* pristine W(110), F atom (bonded to W; F-W 1.87 Å) of intact adsorbed WF6, areal coverage of 0.88 per square nanometer: r2SCAN ΔSCF on r2SCAN+rVV10 geometries (remark: not checked against measurements; at best metastable, as a reacted form is lower) F 1s BE shift, initial-state part (adsorbate-free surface WF added, reference: F bonded to W in gas-phase WF6) -2.07 eV